Simulation summary

With r2SCAN + SOC, we obtain for CrFeAl [I4mm] an orbital moment per Cr atom (M ∥ c) of -0.006 μB, an orbital moment per Fe atom (M ∥ c) of 0.036 μB, a m_orb(Cr) for M ∥ [110] of -0.004 μB and a m_orb(Fe) for M ∥ [110] of 0.034 μB.

Calculations on Hf3ZrCo4 [R-3m] with r2SCAN + SOC yield a magnetic anisotropy constant K of -0.026 MJ/m³ and a magnetocrystalline anisotropy (MCA) of -0.0052 meV per magnetic atom.

With r²SCAN, we obtain for the 193Ir Mössbauer parameters of Sr₂LaIrO₆ [C2/m, monoclinic] a Mössbauer quadrupole splitting of iridium of 4.06 mm/s, an EFG tensor eigenvalue Vzz for Ir of 26.3 ×10²¹ V/m² and an EFG asymmetry parameter η at the Ir site of 0.01.

With r²SCAN, we obtain for V₁₂IrPt₃ [Pmmm, orthorhombic] an EFG tensor eigenvalue Vzz for Ir of 0.25 ×10²¹ V/m², an EFG asymmetry parameter η at the Ir site of 0.41, a magnitude of CQ(Ir) of 4.96 MHz and a maximum iridium nuclear quadrupole resonance (NQR) frequency of 2.55 MHz.

With r2SCAN with HSE06 band edges, we obtain for O vacancy in Li8Nb2O9 [P-1] (site 2i at 0.42 0.36 0.06, in the growth that favours it most) (remark: further charges may be stable) a defect formation energy E^f for a mid-gap Fermi level of -1.31 eV.

Calculations on P63/mmc Hf(10-10) on R-3 Ba2BiSbO6(10-11) with r2SCAN+rVV10 with HSE06 band edges (remark: this method failed a lab check: a barrier's change between two metals on one substrate) yield a barrier height ΦBn of 0.14 eV.

With r²SCAN, we obtain for Sr₄Ca₅Mg₂ [P2/m, monoclinic] a plasma energy ħω_p of 1.58 eV, a Fermi velocity vF (rms) of 2.49 ×10⁵ m/s, a λ × ρ0 of 54.4 ×10⁻¹⁶ Ω m², a minimum plasma frequency of 1.18 eV, a largest intraband plasma frequency of 1.89 eV and an electrical resistivity times electron mean free path (ρ·λ) for transport along the best axis of 38.9 ×10⁻¹⁶ Ω m².

Calculations on the Rbᵢ defect in Rb₂Na₃ReO₆ [C2/m, monoclinic] with r2SCAN with HSE06 band edges (remark: further charges may be stable) yield a (0/+) defect level above the top of the valence band of 2.54 eV and a donor ionization energy (0/+) of 1.00 eV.